First-principles data

rhombohedral AgInSn(11-20) surface (space group R3m), 6.7 Å film / DFT-PBEsol (remark: doubtful) / density of states N(E) averaged over approximately E_F ± 0.2 eV 0.381 states/eV per atom
ZrPtSe2Te2 (space group P3m1), Sb substituting for Se (next to 3 Zr), 1 in 8 / HSE06+D3(BJ) / density of states N(E) averaged over approximately E_F ± 0.4 eV 0.171 states/eV per atom
CoPS (space group P21/c), (100) surface, 10.7 Å film / hybrid DFT (HSE06) / ionization energy 5.58 eV
orthorhombic Nb6Mo5Al(001) surface (space group Immm), 20.3 Å film / r²SCAN+SOC / density of states N(E) averaged over approximately E_F ± 0.2 eV 0.722 states/eV per atom
tetragonal MgMo2Si2 (space group P4/mbm) / DFT-PBEsol / B_0 183 GPa
cubic TiS2 (space group Fd-3m), Se substituting for S, 3.12% Se / HISS+SOC (remark: doubtful: the cell isn't fully relaxed) / calculated widest DOS gap near the Fermi level E_F 0.504 eV / calculated E_LUMO − E_HOMO 0.504 eV; vs expt.: undoped TiS2 (1T, P-3m1): band gap = 0.17 eV
rhombohedral Ti2GeN(11-20) surface (space group R-3m), 4.5 Å film / r²SCAN+SOC / surface energy per unit area 1.86 J/m^2
Co3Ga2Al (space group P4/mmm) / r²SCAN+rVV10 (remark: doubtful: it includes the strain energy of another functional's geometry) / formation energy from the elements -0.31 eV/atom
Ba3Sr3Ca (space group P63/m), (0001) surface, 10.3 Å film / DFT-PBEsol / density of states N(E) averaged over approximately E_F ± 0.2 eV 1.675 states/eV per atom
rhombohedral La2Rh3Ge (space group R-3m), neutral V_La defect, 24-atom cell / hybrid DFT (HSE06) / density of states N(E) averaged over approximately E_F ± 0.4 eV 0.411 states/eV per atom
tetragonal Sr2NiTaO6 (space group I4/m), Na_Sr defect, 1 in 8 / hybrid DFT (HSE06) (remark: doubtful: it includes the strain energy of another functional's geometry) / substitution energy E_sub 4.43 eV
HfNi3 (space group Pmmn) / DFT (r2SCAN) / average volume per atom 12.7 A^3/atom
tetragonal ordered Ta0.2Nb0.8Mo(110) surface (space group P4/mmm), 6.8 Å film / hybrid DFT (HSE06) (remark: doubtful: it includes the strain energy of another functional's geometry) / surface energy per unit area 3.04 J/m^2
monoclinic Bi2SbGaTe6 (space group Pm), two-dimensional crystal, 2 layers / hybrid DFT (HSE06) (remark: doubtful) / EA 4.82 eV
Ge2Si2C (space group Imm2) / DFT-PBEsol (remark: without LO-TO splitting) / maximum zone-center phonon frequency (no LO-TO splitting) 565 1/cm
monoclinic ordered CoSi0.5Ge0.5 (space group Cm) / DFT (r2SCAN) / average volume per atom 12.2 A^3/atom
Zn3Ga3Al (space group R-3) / DFT (LDA) / density of states N(E) averaged over approximately E_F ± 0.4 eV 0.300 states/eV per atom
tetragonal TaW2 (space group I4/mmm), neutral N_i defect, 27-atom cell, W-rich / rev-vdW-DF2 (remark: doubtful: it includes the strain energy of another functional's geometry) / defect formation energy -1.39 eV
rhombohedral Mo3S4 (space group R-3), In_Mo defect, 1 in 12 / WC (remark: doubtful: it includes the strain energy of another functional's geometry) / substitution energy E_sub 2.86 eV
orthorhombic Ti2O3 (space group Immm), Zr_Ti defect, 25% Zr / DFT-PBEsol / density of states N(E) averaged over approximately E_F ± 0.4 eV 0.481 states/eV per atom
monoclinic NiSb15Te12 (space group Cm) / SOGGA (remark: doubtful) / highest spin magnetic moment among all atomic sites 0.062 μB
tetragonal TiTaGe(001) surface (space group I4/mmm), 21.2 Å film / DFT-PBEsol / density of states N(E) averaged over approximately E_F ± 0.2 eV 0.690 states/eV per atom
orthorhombic Ge3C2 (space group Imm2), neutral V_C defect (site 2 of 2), 30-atom cell, Ge-rich / DFT (r2SCAN) / defect formation energy 2.99 eV
Pb3SSe2 (space group P21/m), neutral Se vacancy (site 2 of 2), 24-atom cell / DFT (r2SCAN) / calculated widest DOS gap near the Fermi level E_F 0.312 eV / calculated E_LUMO − E_HOMO 0.312 eV
trigonal Zr2S (space group P-3m1) / HISS / calculated band gap 0.00 eV
monoclinic Zr3Ta2C5(100) surface (space group C2/m), 9.3 Å film / DFT (r2SCAN) / workfunction 4.60 eV
monoclinic AsS (space group C2/m), neutral S_As defect, 36-atom cell / r²SCAN+D3(BJ) (remark: doubtful: it relaxed to a cell whose proportions differ from the given one's by over 8%) / density of states N(E) averaged over approximately E_F ± 0.4 eV 0.070 states/eV per atom
tetragonal ordered Sr0.5Ca0.5Te2(100) surface (space group P4/nbm), 3.4 Å film / hybrid DFT (HSE06) / calculated band gap 1.58 eV
cubic La3Cu3Sb4 (space group I-43d) / hybrid DFT (HSE06) / calculated widest DOS gap near the Fermi level E_F 0.554 eV / calculated E_LUMO − E_HOMO 0.554 eV
tetragonal LaRuCoB2(100) surface (space group I-4m2), 11.3 Å film / DFT (r2SCAN) / ⟨d_NN⟩ 2.183 Å / film thickness measured between the outermost atomic centers 9.649 Å / separation of the closest pair of atoms 1.924 Å
cubic Mg6BiSbN (space group F-43m) / PET-MAD-S 1.6 (machine-learned potential) / B_0 54 GPa
rhombohedral Au3SnBi3(0001) surface (space group R-3), 11.3 Å film / hybrid DFT (HSE06) (remark: doubtful) / density of states N(E) averaged over approximately E_F ± 0.2 eV 0.413 states/eV per atom